LiKTe (space group P-6m2, #187)
functional: GW (G0W0 from HSE06)
theoretical E_gap: 3.80 eV

ZnCu2Au (space group I-4m2, #119)
functional: r2SCAN
remark: doubtful: differences from other cells or methods may come from unequal k-meshes, smearings or other settings
lowest zone-centre optic mode frequency (negative when imaginary): 92.83 cm-1

ZnRhMg (space group Amm2, #38)
functional: PBEsol
θD from elastic constants: 381.9 K

AlRhZrBa (space group F-43m, #216)
functional: PBEsol
lowest zone-centre optic mode frequency (negative when imaginary): 106.7 cm-1

In3Os (space group P42/mnm, #136)
functional: PET-OMat-S (machine-learned potential)
volume per atom: 23.3 Å^3/atom

CuCaP (space group P63/mmc, #194)
functional: rSCAN
average DOS within approximately ±0.2 eV of the Fermi level: 0.090 states/eV per atom

Rh2Zr (space group P63/mmc, #194), with the lattice vectors of NbRh2
functional: HSE06
average DOS within approximately ±0.2 eV of the Fermi level: 0.374 states/eV per atom

Pb5Se4Te (space group C2/m, #12), uniaxially strained by +0.75% along [001]
functional: HSE06
a-axis lattice constant: 14.62 Å
unit-cell edge length b: 4.401 Å
cell parameter along the c axis: 10.90 Å
ρ_calc: 8.069 g/cm^3
mean distance to the closest neighbouring atom: 3.083 Å
shortest bond length from Te to its first coordination sphere: 3.200 Å

Cu4CdSrO6 (space group Pmm2, #25), biaxially strained by +1.2% in the (001) plane
functional: MACE-MPA-0 (machine-learned potential)
remark: without LO-TO splitting
top zone-centre optical mode: 541 cm-1

MoHfTa2P4 (space group Pmm2, #25)
functional: WC
remark: doubtful: it includes the strain energy of another functional's geometry
formation energy from the elements: -0.98 eV per atom

Al5PtRu4 (space group P4/mmm, #123)
functional: HSE06
lowest zone-centre optic mode frequency (negative when imaginary): 67.19 cm-1

MnNaSb (space group P4/nmm, #129), uniaxially strained by -1.5% along [100]
functional: HLE17
maximum local spin moment: 4.380 μ_B
measured: unstrained MnNaSb (PbFCl type, P4/nmm): ordered moment = 4.08 μB (for Mn, extrapolated to 0 K)

CuSiO3 (space group Pmma, #51), +3% strain along [010], no Poisson relaxation
functional: PET-OMat-S+D3(BJ) (machine-learned potential)
remark: not the ground state
lowest zone-centre optic mode frequency (negative when imaginary): 52.23 cm-1

AlHg2 (space group Cmmm, #65)
functional: HSE06
theoretical E_gap: 0.00 eV

HfBaAs2O8 (space group C2/m, #12)
functional: PBEsol
bulk modulus B: 52 GPa

NbLaS4 (space group C2/c, #15)
functional: PBEsol
formation energy from the elements: -1.42 eV per atom

Cs4SiGeS6 (space group Cm, #8)
functional: LDA
formation energy from the elements: -1.18 eV per atom

ZnCd3Se3Te (space group Cm, #8), +1.5% strain along [100], no Poisson relaxation
functional: HSE06
theoretical Eg (direct): 1.250 eV
total energy per atom referenced to zero strain: 1.545 meV atom⁻¹
σ (uniaxial, tension positive): 1.129 GPa

Al5P2AsSb2 (space group R3m)
functional: MGGAC
hole conductivity effective mass (directional harmonic mean): 0.356 mₑ

In3Rh2Sc3 (space group P-62m, #189)
functional: WC
average DOS within approximately ±0.2 eV of the Fermi level: 0.667 states/eV per atom

Cu2CaSiSe4 (space group I-42m, #121), with the lattice vectors of CaCu2SiS4
functional: r2SCAN
theoretical Eg (direct): 1.731 eV

zircon-type LuPO4 (space group I41/amd), at 6 GPa
functional: HSEsol
theoretical Eg (direct): 8.187 eV
measured: LuPO4 (I41/amd) at ambient pressure: band gap = 8.3 eV

Ga4In (space group C2/m)
functional: PBEsol
ρ_calc: 6.333 g/cm^3
mean distance to the closest neighbouring atom: 2.648 Å
a-axis lattice constant: 7.951 Å
unit-cell edge length b: 4.177 Å
cell parameter along the c axis: 6.379 Å
lattice parameter β (conventional cell): 103.0 °

TiHf2N2 (space group R-3m, #166), [0001], [1-100] shear strain component = +3.38%
functional: PBEsol+DMFT
theoretical E_gap: 0.00 eV